rhombohedral La3S3Cl (R3c) by HSE06 -> theoretical energy gap 0.0 eV
trigonal LiAlW2N4 (P-3m1) by PBE -> formation energy -0.8 eV per atom
PbCuF7 (Imma) by PBE -> net magnetic moment μ 0.0 μB per atom
Li2RhPd (Fm-3m) by PBE -> net magnetic moment μ 0.0 μB per atom
RbLiTe (P4/nmm) by PBE -> cell volume per atom 33 A^3/atom
orthorhombic LaWO3 (Pnma) by r2SCAN -> mass density 9.37 g cm⁻³, energy above the convex hull of competing phases 354 meV atom⁻¹, cohesive energy 6.68 eV per atom
cubic Cs2Xe6S (Fm-3m) by HSE06 -> theoretical energy gap 0.1 eV
cubic LiMgNi2H6 (Fm-3m) by r2SCAN -> mass density 3.69 g cm⁻³, energy above the convex hull of competing phases -12 meV atom⁻¹, cohesive energy 2.93 eV per atom, DOS at EF 0.14 per eV per atom